| formula | symmetry | case | theory | remark | result |
|---|---|---|---|---|---|
| polar orthorhombic (Pca21) ZrO2 with In on 12.5% of the cation sites and Ta on 12.5% of the cation sites | - | stress-free, one quasi-random Zr24In4Ta4O64 cell, uniform polarization reversal with the polar and spacer layers swapping roles | r²SCAN+rVV10 | not checked against measurements | energy of the reversed state relative to the start, with the dopants left in place 0.0 meV per formula unit; spontaneous polarization (half the charge switched along c) 53.2 μC/cm² |
| TS1 for H3PO4-assisted Si–N hydrolysis of Si(NH2)2F-N(SiH3)2 (Si3N4 cluster model) in water | - | 3 further explicit waters, etchant at 1 mol/L, associative path; at this point: Si-O forms | ωB97M-V/SMD//B3LYP-D4 | - | Si-N Wiberg bond order (bond to the leaving group) 0.82; intrinsic atomic orbital charge on the central Si 1.88 e; intrinsic atomic orbital charge on the leaving N -1.33 e |
| α-cristobalite SiO2(101) slab terminated by 4.9 single Si–OH groups per nm² of surface | - | etch step (*O)3SiBr + H2O(g) → (*O)3Si(OH) + HBr(g) (H2O replacing Br), in-plane cell area of 1.63 nm² | r²SCAN+rVV10 | - | zero-point correction to the activation barrier (from the adsorbed state) 0.03 eV; zero-point correction to the transition-state energy (relative to the separated reactants) 0.12 eV; zero-point correction to the adsorption energy before reaction 0.09 eV; zero-point correction to the reaction energy (from the separated reactants to the separated products) -0.04 eV |
| F on O's site in amorphous In-Ga-Zn oxide (In:Ga:Zn = 10:1:1) | - | Fermi level at the conduction band minimum, against ½F2 and ½O2 | DD-PBE0 | a learned potential made the glass; not checked against measurements; some sites trap no further electrons | standard deviation over sites of the formation energy (charge +1) 0.26 eV |
| Ru(0001) surface with a monolayer of hydrogen adsorbed at fcc hollow sites | - | N atom (in NH3; bonded to 3 H, and to Ru of the surface) of reacted NH2 (turned into NH3 (with H from the slab, on Ru)), adsorption density 0.99 nm⁻² | PBEsol ΔSCF on r²SCAN+rVV10 geometries | other products may be lower | core-level N 1s binding energy (from the Fermi level, calibrated to one measured line) 399.91 eV |
| dissociative splitting of N2(ads) to 2 N(ads) over Si-terminated NiSi2 (111) | - | - | RPBE//rev-vdW-DF2 | the surface itself rearranges; a much lower path may exist | activation barrier from the adsorbed reactant 3.25 eV; energy of the transition state relative to the gas-phase reactant 3.29 eV |
| polar orthorhombic (Pca21) Hf0.5Zr0.5O2 with Gd on 6.25% of the cation sites and compensating vacancies on 1.56% of the O sites | - | (111) film at +1% biaxial strain, one quasi-random Hf15Zr15Gd2O63 cell, single domain, axis 1 the long one and 3 along the polarization as counted from fluorite | LDA | not checked against measurements | piezoelectric constant d33,f of a clamped film (along its normal) -0.88 pm/V |
| amorphous InZnO_x (In/Zn = 1/3) | - | Zn atom (bonded to 3 O; to 4 O without the defect; 1.50 Å from the defect) at an O vacancy (charge 0; the missing O was bonded to 2 In and 2 Zn; nearest metals Zn at 1.5 Å, In at 1.9 Å, In at 2.4 Å, Zn at 2.6 Å and Zn at 3.0 Å) | HSE06 on r²SCAN geometries | such values missed their lab check; a learned potential made the glass; it may ionize in a larger cell; includes a lasting rearrangement of the glass | quadrupole coupling C_Q of ⁶⁷Zn -11.3 MHz |
| CH2CHCH(ads) on Ir(211) | - | - | rev-vdW-DF2 | - | shortest bond from adsorbate C to surface Ir 2.01 Å; C-H bond length within the adsorbate 1.10 Å; longest C-C bond length within the adsorbate 1.49 Å |
| conversion of 2 RuH2(PF3)4 and 6 SiH2I2 gas molecules into one formula unit of solid Ru2Si3 plus 3 SiI4, 8 PF3 and 8 H2 in the gas phase | - | - | CCSD(T) with measured sublimation enthalpies and rev-vdW-DF2's formation energy of the solid | - | reaction enthalpy at 298 K 0.83 eV |
| amorphous In-Ga-Zn-O (In:Ga:Zn = 5:1:3) | - | In atom (bonded to 6 O; 3.83 Å from the defect) at an O vacancy (charge +2; the missing O was bonded to 3 In; nearest metals In at 2.1 Å, In at 2.4 Å, In at 2.5 Å, Ga at 3.1 Å and Zn at 3.5 Å) | HSE06 on r²SCAN geometries | such values missed their lab check, which had only other elements; a learned potential made the glass | quadrupole coupling C_Q of ¹¹⁵In -286 MHz |
| clean α-Al2O3(0001) surface | - | ordered monolayer of the thiol C10H5F17S (R-SH → RS* + H*, R = 1H,1H,2H,2H-perfluorodecyl, H* on a surface anion), surface density 2.04 molecules per nm², 2 in each cell | BEEF-vdW on rev-vdW-DF2 geometries | this kind of calculation missed its lab check; such changes were mostly too negative; a surface atom has sunk, which raises the work function, and another form may be as low | change in work function on coating (the step in the vacuum level, with no band bending) 0.62 eV |
| diamond (carbon) | - | Sb at a substitutional site, charge state q = 0, spin S = 1/2 | HSE06 | rough, as its electronic state depends on the k-points; the force constants are rough | on-site force constant of Sb (softest direction) 51.0 eV/Å²; on-site force constant of Sb (intermediate direction) 61.5 eV/Å²; on-site force constant of Sb (stiffest direction) 61.5 eV/Å² |
| an isolated pair of neutral Na and Rh atoms | - | lowest electronic state found | scalar-relativistic r²SCAN | - | highest occupied orbital energy (1.1 Å apart) -4.63 eV; highest occupied orbital energy (1.2 Å apart) -4.67 eV; highest occupied orbital energy (1.3 Å apart) -4.28 eV; highest occupied orbital energy (1.4 Å apart) -3.89 eV; highest occupied orbital energy (1.5 Å apart) -3.56 eV; highest occupied orbital energy (1.6 Å apart) -3.21 eV |
| an adlayer of atomic Cl on Si-terminated tetragonal WSi2(112) | - | 1.24 nm² cell | r²SCAN+rVV10//rev-vdW-DF2 | not checked against measurements; the surface itself rearranges; may be far too high, as forms that rebuild the surface were set aside | mean formation energy per adsorbate (12.9 per nm², against Cl2(g)) -1.63 eV; mean formation energy per adsorbate (14.5 per nm², against Cl2(g)) -0.93 eV |
| aqueous cleavage of the Sn-O bond of Sn(OH)3-OIn(OH)2(H2O) (a cluster model of an oxide of In, Ga, Zn or Sn, such as IGZO or ITO) by oxalic acid | - | 3 additional explicit waters, etchant concentration 1 mol/L, via initial coordination of the entering group to the metal | ωB97M-V/SMD//B3LYP-D4 | this method missed its lab check; the vibrations don't confirm a saddle; includes the metal's uptake of water; the metal may hold too few waters; forms with a further bridge, which can be much lower, were left out | Gibbs energy of the first transition state relative to the separated reactants (Sn-O forms, 25 °C) -13.1 kJ/mol |
| vacancy-compensated Mg-doped Pca2₁ HfO2, Mg on 3.12% of cation sites and vacancies on 1.56% of O sites | - | ε_biax = -1%, (111) film, one Hf31MgO63 SQS, monodomain, axes: 1 long, 3 along P (P = 0 in fluorite) | PBEsol | not checked against measurements | elastic constant C11 398 GPa; elastic constant C22 393 GPa; elastic constant C33 388 GPa; elastic constant C23 134 GPa; elastic constant C13 126 GPa; elastic constant C12 159 GPa |
| amorphous In-Ga-Zn-O (In:Ga:Zn = 5:1:6) | - | In atom (bonded to 5 O; 3.97 Å from the defect) at an O vacancy holding two H (charge +2; as one H on metal and a hydroxyl; the missing O was bonded to 3 In; nearest metals In at 2.0 Å, In at 2.3 Å, In at 2.6 Å, In at 2.9 Å and In at 3.3 Å) | r²SCAN | such values missed their lab check, which had only other elements; a learned potential made the glass | quadrupole coupling C_Q of ¹¹⁵In 158 MHz; field-gradient asymmetry η 0.54 |
| overlayer of hydrogen adatoms on the ZrSi2(021) slab terminated by Si (bulk axes c < a < b) | - | A = 0.92 nm² | r²SCAN+rVV10//rev-vdW-DF2 | not checked against measurements | mean formation energy per adsorbate (1.1 per nm², against H2(g)) -0.66 eV; mean formation energy per adsorbate (4.4 per nm², against H2(g)) -0.48 eV; mean formation energy per adsorbate (6.6 per nm², against H2(g)) -0.36 eV; mean formation energy per adsorbate (8.7 per nm², against H2(g)) -0.29 eV; mean formation energy per adsorbate (13.1 per nm², against H2(g)) -0.24 eV; mean formation energy per adsorbate (17.5 per nm², against H2(g)) -0.18 eV |
| a-InGaZnO4 at a low density of 5.53 g/cm³ | - | Ga atom (bonded to 4 O at 1.81 to 1.88 Å) (the lower in coupling of 2 such), pristine, quenched model 8 | r²SCAN | such values missed their lab check; a learned potential made the glass; the sign means little, as η is near 1 | quadrupole coupling C_Q of ⁷¹Ga -11.8 MHz; field-gradient asymmetry η 0.96 |
| ZrSiO4 (zirconium(IV) silicate) | No. 141 | Zr monovacancy, charge -3, spin 1/2, about Cs symmetry, nucleus: Zr with 8 O at 2.13 to 2.28 Å, 4.59 Å from the atom with the most spin | r²SCAN on HSE06 geometries | this charge is never the stable one; the state is in doubt | quadrupole coupling eQVzz/h of ⁹¹Zr -21.9 MHz; net spin on the atom (in its Voronoi cell) -0.001 electrons |
| 6-layer WSe2 with AbA BcB AbA BcB AbA BcB stacking | - | registry given bottom first, anions in caps | HSE06 on r²SCAN+rVV10 geometries | not checked against measurements | share of the valence band maximum on layer 6 from the bottom 3 %; conduction band minimum relative to the vacuum above (at 0.56 of the way from Γ to K) -3.630 eV; share of the conduction band minimum on layer 1 from the bottom 6 %; share of the conduction band minimum on layer 2 from the bottom 15 %; share of the conduction band minimum on layer 3 from the bottom 29 %; share of the conduction band minimum on layer 4 from the bottom 24 % |
| disordered RuO2 adlayer on Ru(0001) with surface OH coverage of 3.8 per nm² (model of native RuOx on Ru) | - | reaction [C6H6N]* + Ru(tmm)(CO)3 → [C6H6N]Ru(tmm)(CO)2* + CO (Ru(tmm)(CO)3 = tricarbonyl(trimethylenemethane)ruthenium) at a full inhibitor layer of aniline (bound by aniline + OH* → C6H6N* + H2O; 3.8 per nm²), less one molecule per cell,, in-plane cell area 1.57 nm², pressure of the gas 10 Pa | transition-state theory on r²SCAN+rVV10 | not checked against measurements; a spectator ligand has slipped on or left its metal; from a constrained structure, not a true saddle; one patch of a glass that a learned potential made; the true top may be higher; with estimated vibrations | log10 of the net rate per site in s⁻¹, ignoring competing reactions (150 °C) -24.1; log10 of the net rate per site in s⁻¹, ignoring competing reactions (250 °C) -19.7; log10 of the net rate per site in s⁻¹, ignoring competing reactions (350 °C) -16.8 |
| hydrolysis of the Si–N bond in the silicon nitride cluster model Si(NH2)F2-NHSiH3 by water in aqueous solution | - | microsolvated by 3 additional waters, in pure water, associative channel | PBE0-D3(BJ)/SMD//B3LYP-D4 | this method missed its lab check; in ωB97M-V/SMD it lies below a neighboring minimum, so is no barrier from that side | Gibbs energy of the third transition state relative to the separated reactants (2 H transfers, 25 °C) 23.8 kJ/mol |